{"formula": "GaAlBSb3", "sg": "No. 20", "xc": "DFT-r2SCAN", "remark": "doubtful: it includes the strain energy of another functional's geometry", "E_form [eV per atom]": 0.02}
{"formula": "Cr8PdSi2Sb4", "sg": "I-42m", "xc": "DFT-PBE", "E_form [eV per atom]": 0.03}
{"formula": "W3MoSe6Te2", "sg": "No. 25", "xc": "MACE-MPA-0 (machine-learned potential)", "remark": "doubtful: it includes the strain energy of another functional's geometry", "E_form [eV per atom]": -0.44}
{"formula": "CaAu2ZrSe4", "sg": "No. 119", "xc": "PET-OMAD-S (machine-learned potential)", "E_form [eV per atom]": -0.76}
{"formula": "stishovite (silicon dioxide)", "xc": "DFT-PBE", "E_form [eV per atom]": -2.60, "experiment": "formation enthalpy -874.4 kJ/mol (stishovite, 298 K)"}
{"formula": "TiTaAlC", "sg": "No. 187", "xc": "DFT-PBE", "E_form [eV per atom]": -0.67}
{"formula": "Ru3Ni", "sg": "Immm", "xc": "DFT-PBEsol", "E_form [eV per atom]": 0.34}
{"formula": "Pt4As7Sb", "sg": "No. 146", "xc": "DFT-PBEsol", "E_form [eV per atom]": -0.52}
{"formula": "V2NP", "sg": "No. 166", "xc": "DFT-PBE", "E_form [eV per atom]": -0.79}
{"formula": "LaLuAl2O6", "sg": "No. 125", "xc": "DFT-PBE", "remark": "doubtful: it includes the strain energy of another functional's geometry", "E_form [eV per atom]": -3.19}
{"formula": "La2RuBiO6", "sg": "Fm-3m", "xc": "DFT-PBE", "remark": "doubtful: it includes the strain energy of another functional's geometry", "E_form [eV per atom]": -1.82}
{"formula": "tetragonal strontium magnesium tungstate", "xc": "DFT-PBEsol", "E_form [eV per atom]": -2.83}
{"formula": "AlIn3SbN3", "sg": "No. 160", "xc": "PBE+D3", "E_form [eV per atom]": 0.05}
{"formula": "ScInGa2O6", "sg": "P-3m1", "xc": "MACE-MPA-0+D3(BJ) (machine-learned potential)", "E_form [eV per atom]": -2.43}
{"formula": "PtCu", "sg": "No. 141", "xc": "DFT-PBE", "E_form [eV per atom]": -0.10}
{"formula": "KZnCoF6", "sg": "No. 12", "xc": "PBE+U", "E_form [eV per atom]": -2.56}
{"formula": "manganese disilicide", "sg": "No. 139", "xc": "SevenNet-l3i5 (machine-learned potential)", "remark": "doubtful: it relaxed to a cell whose proportions differ from the given one's by over 8%", "E_form [eV per atom]": -0.39}
{"formula": "Hf5TiC2N4", "sg": "P-3m1", "xc": "DFT-PBE", "E_form [eV per atom]": -1.61}
{"formula": "Al5P3Sb2", "sg": "R3m", "xc": "WC", "E_form [eV per atom]": -0.34}
{"formula": "MnFe2Pd3", "sg": "No. 47", "xc": "MACE-MPA-0 (machine-learned potential)", "E_form [eV per atom]": -0.09}
{"formula": "Ge4S2SeTe", "sg": "Pm", "xc": "MS2", "remark": "doubtful: it includes the strain energy of another functional's geometry", "E_form [eV per atom]": -0.16}
{"formula": "BaMoS4", "sg": "No. 88", "xc": "DFT-PBEsol", "E_form [eV per atom]": -0.99}
{"formula": "gallium(III) phosphide", "sg": "No. 119", "xc": "PET-MAD-S 1.6 (machine-learned potential)", "E_form [eV per atom]": 0.07, "experiment": "GaP (sphalerite, F-43m): formation enthalpy -24.4 kcal/mol (298 K, dissociation pressure)"}
{"formula": "MoSnSe4", "sg": "No. 74", "xc": "DFT-PBEsol", "E_form [eV per atom]": -0.31}
{"formula": "ScSi2TaO8", "sg": "No. 119", "xc": "MACE-MPA-0 (machine-learned potential)", "E_form [eV per atom]": -3.10}
{"formula": "Li2SrTa2S7", "sg": "No. 139", "xc": "DFT-PBE", "E_form [eV per atom]": -1.14}
{"formula": "Rb2Pd3Te4", "sg": "No. 70", "xc": "LAK", "remark": "doubtful: it includes the strain energy of another functional's geometry", "E_form [eV per atom]": -0.72}
{"formula": "BaAuTeF", "sg": "No. 129", "xc": "DFT-r2SCAN", "remark": "doubtful: it includes the strain energy of another functional's geometry", "E_form [eV per atom]": -2.03}
{"formula": "TaMo3S6Se2", "sg": "No. 44", "xc": "PBE+D3(BJ)", "E_form [eV per atom]": -0.98}
{"formula": "ZrCd3", "sg": "No. 139", "xc": "revTPSS", "remark": "doubtful: it includes the strain energy of another functional's geometry", "E_form [eV per atom]": -0.10}
{"formula": "Sn2W2S7Se", "sg": "P3m1", "xc": "SCAN", "remark": "doubtful: it includes the strain energy of another functional's geometry", "E_form [eV per atom]": -0.35}
{"formula": "PbCaRuO4", "sg": "No. 107", "xc": "DFT-PBE", "remark": "doubtful: it includes the strain energy of another functional's geometry", "E_form [eV per atom]": -1.48}